Computed values

Crystal  Symmetry  System  Theory  Remark  Result
amorphous In-Ga-Zn oxide (In:Ga:Zn = 3:1:1)  -  Zn atom (bonded to 4 O; 3.64 Å from the defect) at an O vacancy holding one H (charge +1; as H on metal; the missing O was bonded to 2 In and 1 Zn; nearest metals In at 1.9 Å, In at 2.2 Å, Zn at 3.0 Å, Ga at 3.2 Å and In at 3.7 Å)  r²SCAN  such values missed their lab check; a learned potential made the glass; includes a lasting rearrangement of the glass; the sign means little, as η is near 1  quadrupole coupling C_Q of ⁶⁷Zn 20.5 MHz; field-gradient asymmetry η 0.99
the reaction MoO2(NH3)Cl* → MoO2Cl* + NH3* on Mo/N-terminated β-Mo2N(001)  -  -  rev-vdW-DF2  this method puts whole depositions too far uphill; the program warned about an electronic state  reaction energy (each species adsorbed separately) -0.07 eV
beta-Si3N4  P63/m  Al on Si's site next to interstitial O, charge 0, spin 1/2, about C1 symmetry, nucleus: O with 1 N at 1.44 Å and 1 Al at 1.99 Å, part of the defect and with the most spin  HSE06  -  isotropic ¹⁷O hyperfine coupling a -42.9 MHz; axial ¹⁷O hyperfine coupling b (A∥ = a + 2b) -81.6 MHz; quadrupole coupling eQVzz/h of ¹⁷O 14.5 MHz; field-gradient asymmetry η 0.89; net spin on the atom (in its Voronoi cell) 0.468 electrons; net s spin on the atom (in its PAW sphere) 0.008 electrons
cleavage of the LaO–F bond in gas-phase LaOF  -  -  B2GP-PLYP-D3(BJ)//ωB97X-D3(BJ)  not checked against measurements  bond dissociation energy at 0 K 6.03 eV